{"compound": "surface reaction CCCCC_ads → CCCC_ads + C_ads at the Co/Si-terminated (100) surface of CoSi", "method": "harmonic transition-state theory on r2SCAN+rVV10//rev-vdW-DF2", "remark": "the same calculation in rev-vdW-DF2 missed its lab check on barriers; the saddle has no imaginary mode on a rigid slab; the barrier may be too low, as DFT didn't follow the whole path; the slab's lower magnetic state isn't used", "log10 of the forward rate constant in s⁻¹ (200 °C)": -1.3, "log10 of the forward rate constant in s⁻¹ (300 °C)": 1.2, "log10 of the forward rate constant in s⁻¹ (400 °C)": 3.0}
{"compound": "elementary step *BOC(CH3)(CHC(CH3)(O)) → *acac + *B over Ru(0001)", "system": "acac: acetylacetonate", "method": "harmonic transition-state theory on r2SCAN+rVV10//rev-vdW-DF2", "remark": "the same calculation in rev-vdW-DF2 missed its lab check on barriers", "log10 of the forward rate constant in s⁻¹ (200 °C)": 0.8, "log10 of the forward rate constant in s⁻¹ (300 °C)": 3.0, "log10 of the forward rate constant in s⁻¹ (400 °C)": 4.5, "log10 of the backward rate constant in s⁻¹ (300 °C, per site at unit coverages)": 6.7}
{"compound": "reaction Rh(C2H4)(Cp)* → Rh(Cp)* + C2H4* on Rh(211)", "method": "harmonic transition-state theory on rev-vdW-DF2", "remark": "this method missed its lab check on barriers", "log10 of the forward rate constant in s⁻¹ (200 °C)": 10.9, "log10 of the forward rate constant in s⁻¹ (300 °C)": 11.3, "log10 of the forward rate constant in s⁻¹ (400 °C)": 11.7, "log10 of the backward rate constant in s⁻¹ (300 °C, per site at unit coverages)": 4.0}
{"compound": "decomposition of adsorbed Mo(HF)(NH)F to adsorbed Mo(NH)F and HF over the Mo/N-terminated (001) surface of β-Mo2N", "method": "harmonic transition-state theory on rev-vdW-DF2", "remark": "this method missed its lab check on barriers", "log10 of the forward rate constant in s⁻¹ (200 °C)": 10.8, "log10 of the forward rate constant in s⁻¹ (300 °C)": 11.3, "log10 of the forward rate constant in s⁻¹ (400 °C)": 11.6, "log10 of the backward rate constant in s⁻¹ (300 °C, per site at unit coverages)": 10.2}
{"compound": "reaction Mo(acac)* + O* → Mo* + CH3C(O)2CHC(CH3)O* on Mo(321)", "system": "acac: acetylacetonate", "method": "harmonic transition-state theory on rev-vdW-DF2", "remark": "this method missed its lab check on barriers; the barrier may be too low, as DFT didn't follow the whole path", "log10 of the forward rate constant in s⁻¹ (200 °C, per site at unit coverages)": -16.7, "log10 of the forward rate constant in s⁻¹ (300 °C, per site at unit coverages)": -11.5, "log10 of the forward rate constant in s⁻¹ (400 °C, per site at unit coverages)": -7.9, "log10 of the backward rate constant in s⁻¹ (300 °C, per site at unit coverages)": 0.6}
{"compound": "reaction Ir(EtCp)(CO)* → Ir(CO)* + (EtCp)* on Ir(111)", "method": "harmonic transition-state theory on r2SCAN+rVV10//rev-vdW-DF2", "remark": "the same calculation in rev-vdW-DF2 missed its lab check on barriers", "log10 of the forward rate constant in s⁻¹ (200 °C)": 5.6, "log10 of the forward rate constant in s⁻¹ (300 °C)": 6.7, "log10 of the forward rate constant in s⁻¹ (400 °C)": 7.5, "log10 of the backward rate constant in s⁻¹ (300 °C, per site at unit coverages)": 9.2}
{"compound": "reaction Ni(CH2CHCH2)(Cp)* → Ni(cyclo[CCHCHCHCH])(CH2CHCH2)* + H* on Al/Ni-terminated NiAl(110) precovered with 2.1 CH2CHCH2 per nm²", "system": "simulation cell of 0.94 nm² in the surface plane", "method": "harmonic transition-state theory on optB88-vdW//rev-vdW-DF2", "remark": "the same calculation in rev-vdW-DF2 missed its lab check on clean surfaces' barriers; may be too fast, as any rise to the separated fragments isn't counted", "log10 of the forward rate constant in s⁻¹ (200 °C)": 0.8, "log10 of the forward rate constant in s⁻¹ (300 °C)": 2.9, "log10 of the forward rate constant in s⁻¹ (400 °C)": 4.4, "log10 of the reaction probability per collision from the gas (300 °C, if the layer doesn't block it)": -7.0}
{"compound": "splitting of chemisorbed SiI3CH2CHCH2 into adsorbed SiI2CH2CHCH2 and an iodine adatom on Si-terminated CoSi2(111)", "method": "harmonic transition-state theory on optB88-vdW//rev-vdW-DF2", "remark": "the same calculation in rev-vdW-DF2 missed its lab check on barriers", "log10 of the forward rate constant in s⁻¹ (200 °C)": 7.0, "log10 of the forward rate constant in s⁻¹ (300 °C)": 8.0, "log10 of the forward rate constant in s⁻¹ (400 °C)": 8.7, "log10 of the backward rate constant in s⁻¹ (300 °C, per site at unit coverages)": -4.0, "log10 of the reaction probability per collision from the gas (300 °C)": -4.4}